ScNiGa2 (Cmcm), r2SCAN structure, axes a < c < b | DFT (PBEsol) | Sharvin conductance per unit area through the (001) plane: 0.382 ×10¹⁵ S/m² | Sharvin conductance per unit area through the (100) plane: 0.577 ×10¹⁵ S/m² | Sharvin conductance per unit area through the (010) plane: 0.402 ×10¹⁵ S/m² | Sharvin conductance per unit area through the (110) plane: 0.562 ×10¹⁵ S/m² | Sharvin conductance per unit area through the (101) plane: 0.541 ×10¹⁵ S/m² | Sharvin conductance per unit area through the (011) plane: 0.432 ×10¹⁵ S/m²
AgTe3 (Im-3m), r2SCAN structure | LAK (remark: without dispersion, so weakly bound layers or chains may lie too far apart; the lattice has imaginary phonons at 295 K in one or more functionals) | Sharvin conductance per unit area through the (001) plane: 0.512 ×10¹⁵ S/m² | Sharvin conductance per unit area through the (110) plane: 0.609 ×10¹⁵ S/m² | Sharvin conductance per unit area through the (111) plane: 0.666 ×10¹⁵ S/m²
CuScSi (P6̄2m), r2SCAN structure | DFT (PBEsol) | Sharvin conductance per unit area through the (0001) plane: 0.233 ×10¹⁵ S/m² | Sharvin conductance per unit area through the (101̄0) plane: 0.148 ×10¹⁵ S/m² | Sharvin conductance per unit area through the (112̄0) plane: 0.143 ×10¹⁵ S/m² | Sharvin conductance per unit area through the (101̄1) plane: 0.213 ×10¹⁵ S/m²
L10 PtZn (P4/mmm) | LAK (remark: not checked against measurements) | Sharvin conductance per unit area through the (001) plane: 0.848 ×10¹⁵ S/m² | Sharvin conductance per unit area through the (100) plane: 0.664 ×10¹⁵ S/m² | Sharvin conductance per unit area through the (110) plane: 0.614 ×10¹⁵ S/m² | Sharvin conductance per unit area through the (101) plane: 0.720 ×10¹⁵ S/m² | Sharvin conductance per unit area through the (111) plane: 0.679 ×10¹⁵ S/m² | ballistic conductance per area, mean over all planes: 0.704 ×10¹⁵ S/m²
NbRh (Pmma) | hybrid DFT (HSE06) (remark: not checked against measurements; the lattice has imaginary phonons at 295 K in one or more functionals) | Sharvin conductance per unit area through the (001) plane: 0.872 ×10¹⁵ S/m² | Sharvin conductance per unit area through the (100) plane: 0.653 ×10¹⁵ S/m² | Sharvin conductance per unit area through the (010) plane: 0.948 ×10¹⁵ S/m² | Sharvin conductance per unit area through the (110) plane: 0.954 ×10¹⁵ S/m² | Sharvin conductance per unit area through the (101) plane: 0.859 ×10¹⁵ S/m² | Sharvin conductance per unit area through the (011) plane: 1.00 ×10¹⁵ S/m²
InPd (Pm3̄m), r2SCAN structure | LAK | Sharvin conductance per unit area through the (001) plane: 0.823 ×10¹⁵ S/m² | Sharvin conductance per unit area through the (110) plane: 0.811 ×10¹⁵ S/m² | Sharvin conductance per unit area through the (111) plane: 0.843 ×10¹⁵ S/m²
Cu₂InLu₂ (P4/mbm), r2SCAN structure | r2SCAN + spin-orbit coupling | Sharvin conductance per unit area through the (001) plane: 0.735 ×10¹⁵ S/m² | Sharvin conductance per unit area through the (100) plane: 0.448 ×10¹⁵ S/m² | Sharvin conductance per unit area through the (110) plane: 0.425 ×10¹⁵ S/m² | Sharvin conductance per unit area through the (101) plane: 0.734 ×10¹⁵ S/m² | Sharvin conductance per unit area through the (111) plane: 0.713 ×10¹⁵ S/m²
Ca₂InN (Cmcm), r2SCAN structure, axes a < c < b | r2SCAN + spin-orbit coupling | Sharvin conductance per unit area through the (111) plane: 0.293 ×10¹⁵ S/m²